We ran ωB97M-V/SMD//B3LYP-D4 on the aqueous cleavage of the Si-Si bond of SiH2(OH)-SiH2PH2 (a cluster model of phosphorus-doped silicon) by HF2⁻ (3 further explicit waters, etchant at 1 mol/L, associative path) (remark: this method missed its lab check) and found that its electronic energy of the reactant complex relative to the separated reactants is -35.9 kJ/mol, its electronic energy of the first transition state relative to the separated reactants (Si-F forms and 2 H transfers) is -3.6 kJ/mol, its electronic energy of the first intermediate relative to the separated reactants (adduct) is -26.7 kJ/mol, its electronic energy of the second transition state relative to the separated reactants (Si-Si breaks and H transfer) is 5.1 kJ/mol, its electronic energy of the second intermediate relative to the separated reactants (with the bond broken and a new group on the center) is -7.8 kJ/mol and its electronic energy of the third transition state relative to the separated reactants (3 H transfers) is -1.5 kJ/mol. When Si–N bond cleavage in Si(NH2)2F-NHSiH3 (silicon nitride cluster model) via acid hydrolysis with aqueous H3O⁺ (1 M etchant, 6 more waters treated explicitly, associative channel) is calculated with ωB97M-V/SMD//B3LYP-D4 (remark: this method missed its lab check), the electronic energy of the reactant complex relative to the separated reactants is -64.3 kJ/mol, the electronic energy of the first transition state relative to the separated reactants (Si-O forms) is -60.6 kJ/mol, the electronic energy of the first intermediate relative to the separated reactants (adduct) is -96.7 kJ/mol, the electronic energy of the second transition state relative to the separated reactants (2 H transfers) is -93.1 kJ/mol, the electronic energy of the second intermediate relative to the separated reactants (adduct) is -101.1 kJ/mol and the electronic energy of the third transition state relative to the separated reactants (2 H transfers) is -90.6 kJ/mol. We ran ωB97M-V/SMD//B3LYP-D4 on the aqueous oxidation of the Ge-Ge bond of Ge(GeH3)(OH)2-GeH3 (a cluster model of germanium) by peracetic acid with HF (1 mol dm⁻³ preassociated etchant, 3 further water molecules treated explicitly, oxidation in more than one elementary step) (remark: this method missed its lab check) and found that its electronic energy of the reactant complex relative to the separated reactants is -55.3 kJ/mol, its electronic energy of the intermediate relative to the separated reactants (adduct) is -40.5 kJ/mol and its electronic energy of the product complex relative to the separated reactants is -436.7 kJ/mol. When the aqueous cleavage of the Si-Cl bond of Si(SiH3)3-Cl (a cluster model of silicon after a halogen's etch) by water (helped by F⁻) (3 additional explicit water molecules, 1 M etchant, direct pathway without adduct formation) is calculated with ωB97M-V/SMD//B3LYP-D4 (remark: this method missed its lab check), the electronic energy of the reactant complex relative to the separated reactants is -36.7 kJ/mol and the electronic energy of the product complex relative to the separated reactants is -71.4 kJ/mol. We ran ωB97M-V/SMD//B3LYP-D4 on the aqueous cleavage of the In-O bond of In(OH)F(H2O)-OIn(OH)2(H2O) (a cluster model of In2O3) by HF2⁻ (3 further explicit waters, etchant at 1 mol/L, a path on which the metal first binds the new group) (remark: this method missed its lab check; includes the metal's uptake of water; the metal may hold too few waters; forms with a further bridge, which can be much lower, were left out) and found that its electronic energy of the reactant complex relative to the separated reactants is -159.6 kJ/mol, its electronic energy of the first transition state relative to the separated reactants (In-F forms and In-O breaks) is -125.8 kJ/mol, its electronic energy of the intermediate relative to the separated reactants (with the bond whole and a new group other than water on the metal) is -176.7 kJ/mol, its electronic energy of the second transition state relative to the separated reactants (In-O breaks) is -132.7 kJ/mol and its electronic energy of the product complex relative to the separated reactants is -135.6 kJ/mol. We ran ωB97M-V/SMD//B3LYP-D4 on Si-Ge bond oxidation in an aqueous medium with HO2⁻ as the oxidant (SiGe represented by a Si(GeH3)(OH)2-GeH3 cluster) (3 more waters included explicitly, 1 mol dm⁻³ etchant, oxidation proceeds stepwise) (remark: this method missed its lab check) and found that its electronic energy of the reactant complex relative to the separated reactants is -79.6 kJ/mol, its electronic energy of the first transition state relative to the separated reactants (Si-O forms) is -51.9 kJ/mol, its electronic energy of the intermediate relative to the separated reactants (adduct) is -72.9 kJ/mol, its electronic energy of the second transition state relative to the separated reactants (Ge-O forms, Si-Ge breaks, O-O breaks and H transfer) is -52.7 kJ/mol and its electronic energy of the product complex relative to the separated reactants is -546.2 kJ/mol. We ran ωB97M-V/SMD//B3LYP-D4 on aqueous Si-N bond scission in Si(OH)3-NHSiH3 (a cluster representing silicon nitride) by HF in the presence of H3O⁺ (3 more waters included explicitly, 1 mol dm⁻³ etchant with its components already associated, proceeds associatively) (remark: this method missed its lab check) and found that its electronic energy of the reactant complex relative to the separated reactants is -54.1 kJ/mol, its electronic energy of the first transition state relative to the separated reactants (Si-F forms and H transfer) is -44.1 kJ/mol, its electronic energy of the intermediate relative to the separated reactants (adduct) is -106.6 kJ/mol, its electronic energy of the second transition state relative to the separated reactants (Si-N breaks) is -83.7 kJ/mol and its electronic energy of the product complex relative to the separated reactants is -140.4 kJ/mol. When the Si(GeH3)2(OH)-GeH3 + CH3C(O)OOH reaction in water (Si-Ge bond oxidation, cluster model of SiGe) (3 more waters included explicitly, 1 mol dm⁻³ etchant, oxidation proceeds stepwise) is calculated with ωB97M-V/SMD//B3LYP-D4 (remark: this method missed its lab check), the electronic energy of the reactant complex relative to the separated reactants is -43.1 kJ/mol, the electronic energy of the first transition state relative to the separated reactants (Si-O forms and 2 H transfers) is 17.5 kJ/mol, the electronic energy of the intermediate relative to the separated reactants (adduct) is 9.6 kJ/mol, the electronic energy of the second transition state relative to the separated reactants (Ge-O forms, Si-Ge breaks and O-O breaks) is 23.4 kJ/mol and the electronic energy of the product complex relative to the separated reactants is -497.7 kJ/mol. We ran ωB97M-V/SMD//B3LYP-D4 on the aqueous cleavage of the B-N bond of B(OH)2-NHBH2 (a cluster model of boron nitride) by OH⁻ (1 M etchant, 3 more waters treated explicitly, associative channel) (remark: this method missed its lab check) and found that its electronic energy of the reactant complex relative to the separated reactants is -58.0 kJ/mol, its electronic energy of the first transition state relative to the separated reactants (B-O forms and H transfer) is -14.0 kJ/mol, its electronic energy of the intermediate relative to the separated reactants (adduct) is -76.4 kJ/mol, its electronic energy of the second transition state relative to the separated reactants (B-N breaks and H transfer) is 17.7 kJ/mol and its electronic energy of the product complex relative to the separated reactants is -93.1 kJ/mol. When the aqueous cleavage of the Ga-O bond of Ga(OH)2(H2O)-OGa(OH)2(H2O) (a cluster model of Ga2O3) by NH2OH (by its O) (3 further explicit waters, etchant at 1 mol/L, a path on which the metal first binds the new group) is calculated with ωB97M-V/SMD//B3LYP-D4 (remark: this method missed its lab check; includes the metal's uptake of water; the metal may hold too few waters; forms with a further bridge, which can be much lower, were left out), the electronic energy of the reactant complex relative to the separated reactants is -91.2 kJ/mol, the electronic energy of the first transition state relative to the separated reactants (Ga-O forms and H transfer) is -50.5 kJ/mol, the electronic energy of the first intermediate relative to the separated reactants (with the bond whole and a new group other than water on the metal) is -75.5 kJ/mol, the electronic energy of the second transition state relative to the separated reactants (2 H transfers) is -52.6 kJ/mol, the electronic energy of the second intermediate relative to the separated reactants (with the bond whole and a new group other than water on the metal) is -98.6 kJ/mol and the electronic energy of the third transition state relative to the separated reactants (Ga-O breaks) is -67.1 kJ/mol. When F⁻ attack on a SiH2(OH)-Ge(SiH3)3 cluster representing SiGe with Si–Ge bond rupture in aqueous medium (1 M etchant, 3 more waters treated explicitly, associative channel) is calculated with ωB97M-V/SMD//B3LYP-D4 (remark: this method missed its lab check), the electronic energy of the reactant complex relative to the separated reactants is -52.0 kJ/mol, the electronic energy of the first transition state relative to the separated reactants (Si-F forms) is -37.9 kJ/mol, the electronic energy of the first intermediate relative to the separated reactants (adduct) is -53.6 kJ/mol, the electronic energy of the second transition state relative to the separated reactants (Si-Ge breaks) is -27.9 kJ/mol, the electronic energy of the second intermediate relative to the separated reactants (with the bond broken and a new group on the center) is -81.2 kJ/mol and the electronic energy of the third transition state relative to the separated reactants (H transfer) is -40.2 kJ/mol. We ran ωB97M-V/SMD//B3LYP-D4 on aqueous Si-N bond scission in SiF3-NH2 (a cluster representing silicon nitride) by HF in the presence of H3O⁺ (3 more waters included explicitly, 1 mol dm⁻³ etchant with its components already associated, proceeds associatively) (remark: this method missed its lab check) and found that its electronic energy of the reactant complex relative to the separated reactants is -33.2 kJ/mol, its electronic energy of the first transition state relative to the separated reactants (Si-F forms and 2 H transfers) is -33.3 kJ/mol, its electronic energy of the first intermediate relative to the separated reactants (adduct) is -128.6 kJ/mol, its electronic energy of the second transition state relative to the separated reactants (Si-O forms) is -122.0 kJ/mol, its electronic energy of the second intermediate relative to the separated reactants (adduct) is -152.1 kJ/mol and its electronic energy of the third transition state relative to the separated reactants (Si-N breaks and 2 H transfers) is -72.3 kJ/mol. When the Si–N scission reaction between F⁻ and a water-solvated silicon nitride cluster (Si(NHSiH3)2F-NHSiH3) (1 M etchant, 3 more waters treated explicitly, associative channel) is calculated with ωB97M-V/SMD//B3LYP-D4 (remark: this method missed its lab check), the electronic energy of the reactant complex relative to the separated reactants is -38.9 kJ/mol, the electronic energy of the first transition state relative to the separated reactants (Si-O forms and H transfer) is -8.3 kJ/mol, the electronic energy of the first intermediate relative to the separated reactants (adduct) is -36.4 kJ/mol, the electronic energy of the second transition state relative to the separated reactants (2 H transfers) is 6.5 kJ/mol, the electronic energy of the second intermediate relative to the separated reactants (adduct) is -57.5 kJ/mol and the electronic energy of the third transition state relative to the separated reactants (Si-F forms) is -4.4 kJ/mol. When the oxidation of the Ge–Ge bond in the Ge model cluster GeH(GeH3)(OH)-GeH3 by aqueous H2O2 (3 more waters included explicitly, 1 mol dm⁻³ etchant, oxidation proceeds stepwise) is calculated with ωB97M-V/SMD//B3LYP-D4 (remark: this method missed its lab check), the electronic energy of the reactant complex relative to the separated reactants is -36.9 kJ/mol, the electronic energy of the first transition state relative to the separated reactants (Ge-O forms and 2 H transfers) is 62.2 kJ/mol, the electronic energy of the intermediate relative to the separated reactants (adduct) is 42.6 kJ/mol, the electronic energy of the second transition state relative to the separated reactants (Ge-O forms, Ge-Ge breaks and O-O breaks) is 97.6 kJ/mol and the electronic energy of the product complex relative to the separated reactants is -417.0 kJ/mol. When the aqueous cleavage of the Si-Si bond of Si(SiH3)2(OH)-SiH3 (a cluster model of silicon) by F⁻ (4 further explicit waters, etchant at 1 mol/L, associative path) is calculated with ωB97M-V/SMD//B3LYP-D4 (remark: this method missed its lab check), the electronic energy of the reactant complex relative to the separated reactants is -46.8 kJ/mol, the electronic energy of the first transition state relative to the separated reactants (Si-F forms) is -22.3 kJ/mol, the electronic energy of the intermediate relative to the separated reactants (adduct) is -28.4 kJ/mol, the electronic energy of the second transition state relative to the separated reactants (Si-Si breaks and H transfer) is 13.9 kJ/mol and the electronic energy of the product complex relative to the separated reactants is -113.1 kJ/mol. When the cleavage of the Ge–Si bond by aqueous OH⁻ in the Ge(SiH3)3-SiH3 cluster model of SiGe (3 additional explicit water molecules, 1 M etchant, direct pathway without adduct formation) is calculated with ωB97M-V/SMD//B3LYP-D4 (remark: this method missed its lab check), the electronic energy of the reactant complex relative to the separated reactants is -22.2 kJ/mol, the electronic energy of the first transition state relative to the separated reactants (Ge-O forms and Ge-Si breaks) is 62.0 kJ/mol, the electronic energy of the intermediate relative to the separated reactants (with the bond broken and a new group on the center) is 60.6 kJ/mol, the electronic energy of the second transition state relative to the separated reactants (H transfer) is 84.5 kJ/mol and the electronic energy of the product complex relative to the separated reactants is -8.3 kJ/mol. We ran ωB97M-V/SMD//B3LYP-D4 on the aqueous cleavage of the Si-N bond of Si(CH3)(OH)2-NHSiH3 (a cluster model of SiCN) by H3PO4 (3 further explicit waters, etchant at 1 mol/L, associative path) (remark: this method missed its lab check) and found that its electronic energy of the reactant complex relative to the separated reactants is -58.2 kJ/mol, its electronic energy of the first transition state relative to the separated reactants (Si-O forms) is -34.2 kJ/mol, its electronic energy of the intermediate relative to the separated reactants (adduct) is -69.6 kJ/mol, its electronic energy of the second transition state relative to the separated reactants (Si-N breaks) is -60.5 kJ/mol and its electronic energy of the product complex relative to the separated reactants is -116.6 kJ/mol. We ran ωB97M-V/SMD//B3LYP-D4 on the aqueous cleavage of the Si-Ge bond of Si(SiH3)2(OH)-GeH3 (a cluster model of SiGe) by HF (3 further explicit waters, etchant at 1 mol/L, associative path) (remark: this method missed its lab check) and found that its electronic energy of the reactant complex relative to the separated reactants is -33.6 kJ/mol, its electronic energy of the first transition state relative to the separated reactants (Si-F forms and 2 H transfers) is 0.9 kJ/mol, its electronic energy of the first intermediate relative to the separated reactants (adduct) is -8.1 kJ/mol, its electronic energy of the second transition state relative to the separated reactants (Si-Ge breaks) is 17.2 kJ/mol, its electronic energy of the second intermediate relative to the separated reactants (with the bond broken and a new group on the center) is 16.2 kJ/mol and its electronic energy of the third transition state relative to the separated reactants (2 H transfers) is 27.0 kJ/mol. We ran ωB97M-V/SMD//B3LYP-D4 on the aqueous cleavage of the Si-Si bond of SiH(OH)-SiH2 in the ring SiH(OH)(SiH2)3 (a cluster model of amorphous silicon) by water (direct reaction in pure water with 3 more waters included explicitly, no intermediate adduct) (remark: this method missed its lab check) and found that its electronic energy of the reactant complex relative to the separated reactants is -29.2 kJ/mol, its electronic energy of the first transition state relative to the separated reactants (Si-O forms, Si-Si breaks and H transfer) is 20.7 kJ/mol, its electronic energy of the intermediate relative to the separated reactants (with the bond broken and a new group on the center) is -24.9 kJ/mol, its electronic energy of the second transition state relative to the separated reactants (2 H transfers) is -11.6 kJ/mol and its electronic energy of the product complex relative to the separated reactants is -170.2 kJ/mol. When the aqueous cleavage of the Sn-O bond of Sn(OH)3-OGa(OH)2(H2O) (a cluster model of an oxide of In, Ga, Zn or Sn, such as IGZO or ITO) by H2O2 (keeping its O-O bond) (extra explicit waters: 3, etchant: 1 M, path: new group binds to the metal first) is calculated with ωB97M-V/SMD//B3LYP-D4 (remark: this method missed its lab check; includes the metal's uptake of water; the metal may hold too few waters; forms with a further bridge, which can be much lower, were left out), the electronic energy of the reactant complex relative to the separated reactants is -137.8 kJ/mol, the electronic energy of the first transition state relative to the separated reactants (Sn-O forms) is -86.5 kJ/mol, the electronic energy of the first intermediate relative to the separated reactants (with the bond whole and a new group other than water on the metal) is -95.9 kJ/mol, the electronic energy of the second transition state relative to the separated reactants (2 H transfers) is -81.9 kJ/mol, the electronic energy of the second intermediate relative to the separated reactants (with the bond whole and a new group other than water on the metal) is -135.3 kJ/mol and the electronic energy of the third transition state relative to the separated reactants (2 H transfers) is -77.4 kJ/mol. We ran ωB97M-V/SMD//B3LYP-D4 on the aqueous cleavage of the Si-Si bond of Si(NH2)3-SiH3 (a cluster model of silicon-rich nitride) by HF (1 M etchant, 3 more waters treated explicitly, associative channel) (remark: this method missed its lab check) and found that its electronic energy of the reactant complex relative to the separated reactants is -59.1 kJ/mol, its electronic energy of the first transition state relative to the separated reactants (Si-O forms) is -35.3 kJ/mol, its electronic energy of the first intermediate relative to the separated reactants (adduct) is -68.5 kJ/mol, its electronic energy of the second transition state relative to the separated reactants (2 H transfers) is -48.9 kJ/mol, its electronic energy of the second intermediate relative to the separated reactants (adduct) is -74.9 kJ/mol and its electronic energy of the third transition state relative to the separated reactants (2 H transfers) is -60.3 kJ/mol. We ran ωB97M-V/SMD//B3LYP-D4 on Si-O hydrolysis aided by F⁻ (aqueous, SiO2 modeled as the cluster Si(OH)F2-OSiH3) (1 M etchant, 3 more waters treated explicitly, associative channel) (remark: this method missed its lab check) and found that its electronic energy of the reactant complex relative to the separated reactants is -53.4 kJ/mol, its electronic energy of the first transition state relative to the separated reactants (Si-O forms and H transfer) is -28.1 kJ/mol, its electronic energy of the intermediate relative to the separated reactants (adduct) is -65.9 kJ/mol, its electronic energy of the second transition state relative to the separated reactants (Si-O breaks and H transfer) is -37.7 kJ/mol and its electronic energy of the product complex relative to the separated reactants is -57.8 kJ/mol. When the aqueous cleavage of the Si-O bond of Si(OH)2-O in the ring Si(OH)2O(Si(OH)2O)3 (a cluster model of SiO2) by HF (1 M etchant, 3 more waters treated explicitly, associative channel) is calculated with ωB97M-V/SMD//B3LYP-D4 (remark: this method missed its lab check), the electronic energy of the reactant complex relative to the separated reactants is -59.5 kJ/mol, the electronic energy of the first transition state relative to the separated reactants (Si-F forms and H transfer) is -18.6 kJ/mol, the electronic energy of the first intermediate relative to the separated reactants (adduct) is -62.4 kJ/mol, the electronic energy of the second transition state relative to the separated reactants (H transfer) is -35.5 kJ/mol, the electronic energy of the second intermediate relative to the separated reactants (adduct) is -41.0 kJ/mol and the electronic energy of the third transition state relative to the separated reactants (H transfer) is -34.0 kJ/mol. We ran ωB97M-V/SMD//B3LYP-D4 on the attack of HF(aq) that breaks the Si–N bond of SiF3-NHSi(OH)3 (a cluster representing silicon nitride) (1 M etchant, 3 more waters treated explicitly, associative channel) (remark: this method missed its lab check) and found that its electronic energy of the reactant complex relative to the separated reactants is -36.8 kJ/mol, its electronic energy of the first transition state relative to the separated reactants (Si-F forms and H transfer) is -34.1 kJ/mol, its electronic energy of the first intermediate relative to the separated reactants (adduct) is -75.9 kJ/mol, its electronic energy of the second transition state relative to the separated reactants (H transfer) is -55.4 kJ/mol, its electronic energy of the second intermediate relative to the separated reactants (adduct) is -96.2 kJ/mol and its electronic energy of the third transition state relative to the separated reactants (Si-O forms) is -86.2 kJ/mol. We ran ωB97M-V/SMD//B3LYP-D4 on the cleavage of the Si–O bond in SiH3-OH by aqueous H3PO4 (1 M etchant, 3 more waters treated explicitly, associative channel) (remark: this method missed its lab check) and found that its electronic energy of the reactant complex relative to the separated reactants is -33.0 kJ/mol, its electronic energy of the first transition state relative to the separated reactants (Si-O forms and 2 H transfers) is 4.5 kJ/mol, its electronic energy of the intermediate relative to the separated reactants (adduct) is -31.8 kJ/mol and its electronic energy of the product complex relative to the separated reactants is -41.5 kJ/mol. We ran ωB97M-V/SMD//B3LYP-D4 on the aqueous cleavage of the Ga-O bond of [Ga(H2O)5-OH2]³⁺ by water (aqua ligand exchange, in pure water, 3 extra water molecules treated explicitly) (remark: this method missed its lab check; continuum solvation is poor at so high a charge) and found that its electronic energy of the reactant complex relative to the separated reactants is -97.0 kJ/mol, its electronic energy of the transition state relative to the separated reactants (Ga-O breaks) is -41.0 kJ/mol and its electronic energy of the product complex relative to the separated reactants is -97.9 kJ/mol. We ran ωB97M-V/SMD//B3LYP-D4 on the aqueous cleavage of the B-O bond of B(OH)2-OB(OH)2 (a cluster model of B2O3) by water (3 further explicit waters, in pure water, associative path) (remark: this method missed its lab check) and found that its electronic energy of the reactant complex relative to the separated reactants is -33.7 kJ/mol, its electronic energy of the first transition state relative to the separated reactants (B-O forms) is -12.4 kJ/mol, its electronic energy of the first intermediate relative to the separated reactants (adduct) is -21.8 kJ/mol, its electronic energy of the second transition state relative to the separated reactants (H transfer) is -7.8 kJ/mol, its electronic energy of the second intermediate relative to the separated reactants (adduct) is -8.0 kJ/mol and its electronic energy of the third transition state relative to the separated reactants (H transfer) is 2.7 kJ/mol. When the aqueous cleavage of the Al-O bond of [C2H8AlO8]⁺ (SMILES O=C1[O][Al+:1](<-[OH2])(<-[OH2])(<-[OH2])(<-[OH2:2])[O]C1=O, between its mapped atoms) by water (aqua ligand exchange, in pure water, 3 extra water molecules treated explicitly) is calculated with ωB97M-V/SMD//B3LYP-D4 (remark: this method missed its lab check), the electronic energy of the reactant complex relative to the separated reactants is -78.6 kJ/mol, the electronic energy of the transition state relative to the separated reactants (Al-O breaks) is -27.1 kJ/mol and the electronic energy of the product complex relative to the separated reactants is -77.9 kJ/mol. When the rupture of the Si–N bond of Si(NH2)2F-NHSiH3 (a molecular model of silicon nitride) by the HF2⁻ anion together with the NH4⁺ cation in water (3 more waters included explicitly, 1 mol dm⁻³ etchant with its components already associated, proceeds associatively) is calculated with ωB97M-V/SMD//B3LYP-D4 (remark: this method missed its lab check), the electronic energy of the reactant complex relative to the separated reactants is -41.5 kJ/mol, the electronic energy of the first transition state relative to the separated reactants (Si-F forms) is -35.3 kJ/mol, the electronic energy of the first intermediate relative to the separated reactants (adduct) is -106.7 kJ/mol, the electronic energy of the second transition state relative to the separated reactants (H transfer) is -76.2 kJ/mol, the electronic energy of the second intermediate relative to the separated reactants (adduct) is -89.1 kJ/mol and the electronic energy of the third transition state relative to the separated reactants (Si-F forms) is -78.8 kJ/mol. We ran ωB97M-V/SMD//B3LYP-D4 on F⁻ attack on an Al(OH)2(H2O)-NHAl(OH)2(H2O) cluster representing AlN with Al–N bond rupture in aqueous medium (extra explicit waters: 3, etchant: 1 M, path: new group binds to the metal first) (remark: this method missed its lab check; includes the metal's uptake of water; the metal may hold too few waters; forms with a further bridge, which can be much lower, were left out) and found that its electronic energy of the reactant complex relative to the separated reactants is -79.3 kJ/mol, its electronic energy of the first transition state relative to the separated reactants (Al-F forms and 2 H transfers) is -57.4 kJ/mol, its electronic energy of the intermediate relative to the separated reactants (with the bond whole and a new group other than water on the metal) is -123.4 kJ/mol, its electronic energy of the second transition state relative to the separated reactants (Al-N breaks) is -68.3 kJ/mol and its electronic energy of the product complex relative to the separated reactants is -157.2 kJ/mol.